polar orthorhombic (Pca21) HfO2 with Ce on 6.25% of the cation sites, (001) film at -2% biaxial strain, one quasi-random Hf30Ce2O64 cell, single domain, axis 1 the long one and 3 along the polarization as counted from fluorite by DFT-LDA (remark: not checked against measurements) -> elastic constant C11 471 GPa, elastic constant C22 418 GPa, elastic constant C33 433 GPa, elastic constant C23 163 GPa, elastic constant C13 162 GPa, elastic constant C12 215 GPa
CH3 on the bare rhodium (111) surface, molecular adsorption, coverage 1.01 nm⁻² by r²SCAN+rVV10 -> net Bader charge on the adsorbate -0.22 e, work function change on adsorption -0.38 eV, magnitude of the adsorbate's Hirshfeld spin moment 0.00 μB